Within DFT (r2SCAN), the Rh-Cu-In compound RhCuIn<sub>2</sub> in P4/mmm, #123 is found to have a mean Bader basin volume (Rh) of 18.6 Å³, a mean Bader basin volume (Cu) of 14.3 Å³ and a mean Bader basin volume (In) of 16.6 Å³. Within DFT (r2SCAN), ScCo<sub>2</sub>SiC in Cmcm, #63 is found to have a mean Bader basin volume (Sc) of 9.9 Å³, a mean Bader basin volume (Co) of 12.2 Å³, a mean Bader basin volume (Si) of 13.0 Å³ and a mean Bader basin volume (C) of 12.0 Å³. Within r2SCAN+rVV10, the yttrium scandium telluride Y<sub>4</sub>ScTe<sub>5</sub> in I4/mmm, #139 is found to have a mean Bader basin volume (Y) of 17.6 Å³, a mean Bader basin volume (Sc) of 12.7 Å³ and a mean Bader basin volume (Te) of 39.8 Å³. Within DFT (r2SCAN), the barium niobium oxide BaNb<sub>2</sub>O<sub>6</sub> in Pmma, #51 is found to have a mean Bader basin volume (Ba) of 24.8 Å³, a mean Bader basin volume (Nb) of 8.9 Å³ and a mean Bader basin volume (O) of 14.1 Å³. Within DFT (r2SCAN), Lu3TlN in No. 221 is found to have a mean Bader basin volume (Lu) of 16.0 Å³, a mean Bader basin volume (Tl) of 38.5 Å³ and a mean Bader basin volume (N) of 14.3 Å³. Fe(BF<sub>4</sub>)<sub>3</sub> in P6<sub>3</sub>/m, #176 was studied in r2SCAN+U+rVV10, where its mean Bader basin volume (Fe) equals 7.3 Å³, its mean Bader basin volume (B) equals 1.0 Å³ and its mean Bader basin volume (F) equals 13.3 Å³. the Cr-Rh compound Cr<sub>5</sub>Rh in Cmmm, #65 was studied in DFT (r2SCAN), where its mean Bader basin volume (Cr) equals 12.4 Å³ and its mean Bader basin volume (Rh) equals 18.3 Å³. Ti5NbPd4 in P4/mmm was studied in DFT (r2SCAN), where its mean Bader basin volume (Ti) equals 11.0 Å³, its mean Bader basin volume (Nb) equals 21.0 Å³ and its mean Bader basin volume (Pd) equals 21.1 Å³. KLiSeO<sub>3</sub>·2H<sub>2</sub>O in P1, #1 was studied in DFT (r2SCAN), where its mean Bader basin volume (K) equals 21.4 Å³, its mean Bader basin volume (Li) equals 3.0 Å³, its mean Bader basin volume (H) equals 1.7 Å³, its mean Bader basin volume (Se) equals 18.2 Å³ and its mean Bader basin volume (O) equals 18.6 Å³. Within DFT (r2SCAN), Sb<sub>4</sub>O<sub>5</sub>Br<sub>2</sub> in P2<sub>1</sub>/c, #14 is found to have a mean Bader basin volume (Sb) of 21.1 Å³, a mean Bader basin volume (O) of 15.0 Å³ and a mean Bader basin volume (Br) of 36.9 Å³. Within r2SCAN+rVV10, C<sub>26</sub>H<sub>22</sub>N<sub>4</sub>O<sub>10</sub>Zn<sub>2</sub> in P-1, #2 is found to have a mean Bader basin volume (N) of 12.8 Å³, a mean Bader basin volume (H) of 6.0 Å³, a mean Bader basin volume (Zn) of 10.7 Å³, a mean Bader basin volume (C) of 9.2 Å³ and a mean Bader basin volume (O) of 16.0 Å³. the rubidium thorium rhenium nitride RbThReN<sub>4</sub> in P2<sub>1</sub>/m, #11 was studied in DFT (r2SCAN), where its mean Bader basin volume (Rb) equals 28.9 Å³, its mean Bader basin volume (Th) equals 19.9 Å³, its mean Bader basin volume (Re) equals 12.9 Å³ and its mean Bader basin volume (N) equals 18.9 Å³. the Ta-Cr-Pt compound Ta<sub>6</sub>CrPt in I4/mmm, #139 was studied in DFT (r2SCAN), where its mean Bader basin volume (Ta) equals 16.5 Å³, its mean Bader basin volume (Cr) equals 13.8 Å³ and its mean Bader basin volume (Pt) equals 21.9 Å³. Within DFT (r2SCAN), the lanthanum nickel palladium phosphide LaNiPdP<sub>2</sub> in P4/nmm, #129 is found to have a mean Bader basin volume (La) of 19.5 Å³, a mean Bader basin volume (Ni) of 11.9 Å³, a mean Bader basin volume (Pd) of 16.9 Å³ and a mean Bader basin volume (P) of 17.3 Å³. the palladium rhodium telluride PdRh<sub>5</sub>Te<sub>8</sub> in F-43m, #216 was studied in DFT (r2SCAN), where its mean Bader basin volume (Pd) equals 23.8 Å³, its mean Bader basin volume (Rh) equals 18.9 Å³ and its mean Bader basin volume (Te) equals 27.1 Å³. La2Cu3AgSn4 in P-4m2 was studied in DFT (r2SCAN), where its mean Bader basin volume (La) equals 23.8 Å³, its mean Bader basin volume (Cu) equals 17.3 Å³, its mean Bader basin volume (Ag) equals 21.4 Å³ and its mean Bader basin volume (Sn) equals 25.3 Å³. Within DFT (r2SCAN), the Sc-Hf-In-Al compound ScHfInAl in P4mm, #99 is found to have a mean Bader basin volume (Sc) of 13.4 Å³, a mean Bader basin volume (Hf) of 18.5 Å³, a mean Bader basin volume (In) of 26.6 Å³ and a mean Bader basin volume (Al) of 22.8 Å³. Within DFT (r2SCAN), the Mg-Ti-In compound MgTiIn in Pmmn, #59 is found to have a mean Bader basin volume (Mg) of 10.3 Å³, a mean Bader basin volume (Ti) of 15.5 Å³ and a mean Bader basin volume (In) of 34.8 Å³. Within DFT (r2SCAN), C15 LaMg<sub>2</sub> in Fd-3m, #227 is found to have a mean Bader basin volume (La) of 31.8 Å³ and a mean Bader basin volume (Mg) of 26.6 Å³. Within DFT (r2SCAN), the Ba-Pd-Au compound Ba<sub>3</sub>PdAu in C2/m, #12 is found to have a mean Bader basin volume (Ba) of 32.3 Å³, a mean Bader basin volume (Pd) of 40.6 Å³ and a mean Bader basin volume (Au) of 43.7 Å³. Within DFT (r2SCAN), the Sr-La-Pd compound SrLa<sub>2</sub>Pd<sub>2</sub> in P4/mbm, #127 is found to have a mean Bader basin volume (Sr) of 25.1 Å³, a mean Bader basin volume (La) of 26.7 Å³ and a mean Bader basin volume (Pd) of 31.7 Å³. Within DFT (r2SCAN), the Zr-Au-Sn compound ZrAuSn<sub>2</sub> in P4/mmm, #123 is found to have a mean Bader basin volume (Zr) of 15.8 Å³, a mean Bader basin volume (Au) of 23.9 Å³ and a mean Bader basin volume (Sn) of 22.6 Å³. Na<sub>4</sub>SbI in I4<sub>1</sub>/amd, #141 was studied in r2SCAN+rVV10, where its mean Bader basin volume (Na) equals 11.9 Å³, its mean Bader basin volume (Sb) equals 83.2 Å³ and its mean Bader basin volume (I) equals 69.0 Å³. NaAgP2O6 in C2/c was studied in DFT (r2SCAN), where its mean Bader basin volume (Na) equals 8.7 Å³, its mean Bader basin volume (Ag) equals 17.3 Å³, its mean Bader basin volume (P) equals 3.0 Å³ and its mean Bader basin volume (O) equals 15.4 Å³.